{"formula": "Sn2SO", "case": "freestanding sheet", "xc": "SCAN", "remark": "doubtful", "electron affinity (EA) [eV]": 3.55}
{"formula": "In2Ga2Se3Te", "case": "sheet", "xc": "DFT-r2SCAN", "remark": "doubtful", "electron affinity (EA) [eV]": 3.94}
{"formula": "InSe", "case": "sheet, +0.75% biaxial strain in its plane", "xc": "MS2", "electron affinity (EA) [eV]": 4.23}
{"formula": "Hf2Zr2Se3S5", "case": "sheet", "xc": "DFT-HSE06", "electron affinity (EA) [eV]": 5.01}
{"formula": "As2SeTe2", "case": "freestanding sheet", "xc": "DFT-PBE", "electron affinity (EA) [eV]": 3.82}
{"formula": "HfSn2S5Se", "case": "freestanding sheet, ε_biax = -1.2% in plane", "xc": "DFT-PBEsol", "electron affinity (EA) [eV]": 5.49}
{"formula": "WSSe", "case": "sheet", "xc": "HSEsol", "remark": "doubtful", "electron affinity (EA) [eV]": 3.34}
{"formula": "magnesium diiodide", "case": "freestanding sheet, uniaxial strain εyy = +1.6%, y in-plane and ⊥ shortest lattice vector", "xc": "vdW-DF-cx", "electron affinity (EA) [eV]": 2.56}